r2SCAN predicts that the (101) facet of L10 FePt [P4/mmm] (remark: on (101)) has an energy barrier for dissociating gaseous H₂S on the surface (r²SCAN) of 0.00 eV.
HSE06 predicts that matlockite-type SrClF has a calculated Eg (direct) of 7.37 eV, a calculated electronic band gap Eg with SOC included of 7.32 eV, a calculated density of 3.93 g/cc and a decomposition energy (negative if stable) of -34 meV/atom.
r²SCAN+U gives Va_O (q = 0) in beta-NiC₂O₄ (O-rich) a ΔEf of 4.93 eV.
PBEsol gives the (10-18) facet of AuTi₅N₄ [P6₃/mmc] a specific surface energy of 2.21 J/m2.
r2SCAN predicts that Tb₄Pt₃Zn [Pmm2] (remark: 4f moments left out) has a magnetization M of 0.00 μ_B/atom.
r2SCAN gives TiCuGe [Pnma] a magnetization M of 0.00 μ_B/atom.
r2SCAN gives the (100) surface of YO [Fm-3m] a H adsorption energy (r2SCAN) of -0.82 eV, a S adsorption energy (r2SCAN) of -3.23 eV and a hydrogen adsorption energy minus sulfur adsorption energy with the r2SCAN meta-GGA functional of 2.40 eV.
r2SCAN predicts that the (11-20) facet of BaSr₂In₆O₁₂ [P-6] (remark: may be polar) has a specific surface energy of 1.70 J/m2.
r2SCAN gives Ti₄CO [I4₁md] a specific surface energy of the easiest face in its most favourable termination of 2.19 J/m2.
r²SCAN+rVV10 gives 1T-TaTe₂ [P-3m1] a bulk modulus of 36 GPa.
r2SCAN predicts that the (01-15) surface of Sc3Fe8Al [R3m] has a specific surface energy of 2.10 J/m2.
r²SCAN, without spin-orbit coupling, over all directions gives NaScP₂S₆ [Fdd2] an electron effective mass of 3.21 m₀.